Compound, Symmetry, Theory, ΔH_f [eV/atom]
rhombohedral Hg4SnSe2Te3, R3m, r2SCAN, -0.13
HfZrN2, R-3m, RPA@r2SCAN, -1.82
triclinic AlGaCdSTeSe2, P1, PBEsol, -0.63
hexagonal TiMoWC3, P-6, AM05, -0.14